clean Ru(0001), surface Ru atom (bonded to H and 9 Ru, and to C of the adsorbate; level with the adsorbate-free surface's top heavy atom) beside intact adsorbed MeCHO, surface coverage 0.99 nm⁻²; r2SCAN ΔSCF on r2SCAN+rVV10 geometries (remark: at best metastable, as a reacted form is lower); core-level Ru 3d5/2 binding energy (from the Fermi level, calibrated to one measured line): 279.80 eV; core-level Ru 3d5/2 binding-energy shift (relative to the substrate's own line): -0.20 eV; initial-state part of the Ru 3d5/2 shift (relative to the substrate's own line): -0.22 eV; final-state (screening) part of the Ru 3d5/2 shift (relative to the substrate's own line): 0.02 eV